r2SCAN meta-GGA run on Ga2O3 in the amorphous phase, Ga atom (neighbours O at 1.90, 1.93, 1.94, 1.94, 2.05 and 2.16 Å; nearest metal Ga at 2.99 Å; 4.32 Å from the defect) at an O vacancy (charge +1; the missing O was bonded to 3 Ga; nearest metals Ga at 1.9 Å, Ga at 2.3 Å, Ga at 2.9 Å, Ga at 3.2 Å and Ga at 3.5 Å) (remark: not checked against measurements; a learned potential made the glass; this method's Ga and In couplings were 30 to 70% too small in two measured radicals; the isotropic part lacks core polarization; this form is never the stable one in HSE06) finished: A_iso(⁶⁹Ga) = 28.8 MHz, principal hyperfine parameter Aii(⁶⁹Ga), smallest by absolute value = 28.3 MHz, ⁶⁹Ga HFC tensor principal value of intermediate magnitude = 28.5 MHz, ⁶⁹Ga hyperfine tensor eigenvalue of greatest magnitude = 29.4 MHz
r2SCAN meta-GGA run on low-density a-InGaZnO4 (ρ = 4.75 g/cm³), Ga atom (neighbours O at 1.82, 1.84 and 1.84 Å; H at 1.62 Å; nearest metal Zn at 2.71 Å; 1.62 Å from the defect) at an O vacancy holding one H (charge 0; as H on metal; the missing O was bonded to 1 In, 1 Ga and 1 Zn; nearest metals In at 1.8 Å, Zn at 2.0 Å, Ga at 2.3 Å, In at 3.7 Å and Zn at 4.1 Å) (remark: not checked against measurements; a learned potential made the glass; this method's Ga and In couplings were 30 to 70% too small in two measured radicals; the isotropic part lacks core polarization; this form is never the stable one in HSE06) finished: A_iso(⁶⁹Ga) = 573 MHz, principal hyperfine parameter Aii(⁶⁹Ga), smallest by absolute value = 539 MHz, ⁶⁹Ga HFC tensor principal value of intermediate magnitude = 540 MHz, ⁶⁹Ga hyperfine tensor eigenvalue of greatest magnitude = 640 MHz